Computed values

HgTe (P63/mmc) by GGA-PBE → average electron speed at the Fermi level 3.676 10⁵ m/s